Calculated properties

According to HSE, Vac_{N}⁰ (site 1 of 6) in Zr₂TiNb₃N₆ (P3m1) (48-site supercell, all Δμ = 0 relative to the elemental phases) (remark: doubtful: it includes the strain energy of another functional's geometry) has a defect formation enthalpy ΔH_f of 3.19 eV.

At the r2SCAN+rVV10 level, Sc2Ag2CrW3O16 (P-4m2) (remark: doubtful: it includes the strain energy of another functional's geometry) shows an E_mix (ref. ScAgCr₂O₈ and ScAgW₂O₈, both I4̄m2) of -19.20 meV atom⁻¹.

At the HSE level, the (100) surface of FrRb2TaTe4 (I-42m) (8.7 Å film) shows a calculated E_g (direct) of 2.109 eV.

According to GGA-PBEsol, Ca₄Bi₃SbO₁₄ (C2/m) (remark: doubtful) has a reciprocal of the direction-averaged inverse hole effective mass of 2.324 m_e.